According to HSE06 on r2SCAN geometries, an In atom (bonded to 5 O; to 6 O without the defect; 2.21 Å from the defect) at an O vacancy (charge +2; the missing O was bonded to 1 In and 2 Ga; nearest metals In at 2.2 Å, Ga at 2.4 Å, Ga at 3.2 Å, In at 3.7 Å and Ga at 3.8 Å) in amorphous In-Ga-Zn oxide (In:Ga:Zn = 3:2:1) (remark: such values missed their lab check, which had only other elements; a learned potential made the glass) has an indium-115 quadrupolar coupling C_Q of 351 MHz.
At the HSE06 on r2SCAN geometries level, an In atom (bonded to 5 O and 1 H; to 5 O without the defect; 2.31 Å from the defect) at an O vacancy holding two H (charge 0; as two H on metals; the missing O was bonded to 4 In; nearest metals In at 1.9 Å, In at 2.1 Å, In at 2.4 Å, In at 2.6 Å and In at 3.4 Å) in a-InZnO (In:Zn = 2:1) (remark: such values missed their lab check, which had only other elements; a learned potential made the glass; the sign means little, as η is near 1) shows an indium-115 quadrupolar coupling C_Q of 120 MHz.
At the r²SCAN level, an In atom (bonded to 6 O; 2.63 Å from the defect) at interstitial H (charge +1; as a hydroxyl; nearest metals In at 2.5 Å, Ga at 2.6 Å, Zn at 2.6 Å, In at 2.6 Å and In at 2.7 Å) in amorphous oxide with a metal composition of In:Ga:Zn = 3:1:1 (remark: such values missed their lab check, which had only other elements; a learned potential made the glass) shows an indium-115 quadrupolar coupling C_Q of -250 MHz and an asymmetry ηQ of the quadrupole coupling tensor of 0.47.
At the LAK on r2SCAN geometries level, an In atom (bonded to 6 O at 2.07 to 2.44 Å) in amorphous oxide with a metal composition of In:Ga:Zn = 1:2:1 (defect-free, melt-quenched sample 8) (remark: such values missed their lab check, which had only other elements; a learned potential made the glass; the sign means little, as η is near 1) shows an indium-115 quadrupolar coupling C_Q of -126 MHz.
According to LAK on r2SCAN geometries, an In atom (bonded to 5 O at 2.05 to 2.26 Å) in a-InGaO (In:Ga = 1:5) (defect-free, melt-quenched sample 4) (remark: such values missed their lab check, which had only other elements; a learned potential made the glass) has an indium-115 quadrupolar coupling C_Q of -161 MHz.
According to r²SCAN, an In atom (bonded to 5 O and 1 H; to 5 O without the defect; 1.89 Å from the defect) at an O vacancy with one H 3.2 Å away (charge -1; as H on metal; the missing O was bonded to 4 In; the metals nearest to the vacant site are In at 1.8 Å, In at 1.8 Å, In at 2.4 Å, In at 3.8 Å and In at 3.8 Å) in a-InGaO (In:Ga = 3:1) (remark: such values missed their lab check, which had only other elements; a learned potential made the glass; metals trap two of the electrons, and in HSE06 such forms are almost never as stable as charge +1) has an indium-115 quadrupolar coupling C_Q of -191 MHz and an asymmetry ηQ of the quadrupole coupling tensor of 0.88.
At the r²SCAN level, an In atom (bonded to 6 O; 3.08 Å from the defect) at interstitial H (charge -1; as a hydroxyl; nearest metals In at 2.6 Å, In at 2.7 Å, In at 2.7 Å, In at 3.0 Å and In at 3.1 Å) in amorphous oxide with a metal composition of In:Ga:Zn = 4:1:1 (remark: such values missed their lab check, which had only other elements; a learned potential made the glass; it may ionize in a larger cell; metals trap two of the electrons, and in HSE06 such forms are almost never as stable as charge +1) shows an indium-115 quadrupolar coupling C_Q of 85 MHz and an asymmetry ηQ of the quadrupole coupling tensor of 0.58.
At the HSE06 on r2SCAN geometries level, an In atom (neighbours O at 2.14, 2.23, 2.24, 2.24 and 2.42 Å; H at 1.81 Å; nearest metal Zn at 3.01 Å; 1.8 Å from the defect) at an O vacancy with one H 2.1 Å away (charge -1; as H on metal; the missing O was bonded to 3 In; the metals nearest to the vacant site are In at 1.8 Å, In at 2.1 Å, In at 2.5 Å, In at 3.7 Å and In at 3.7 Å) in amorphous oxide with a metal composition of In:Ga:Zn = 3:1:2 (remark: such values missed their lab check, which had only other elements; a learned potential made the glass; the structure isn't a minimum in HSE06; it may ionize in a larger cell; metals trap two of the electrons, and in HSE06 such forms are almost never as stable as charge +1) shows an indium-115 quadrupolar coupling C_Q of 322 MHz and an asymmetry ηQ of the quadrupole coupling tensor of 0.51.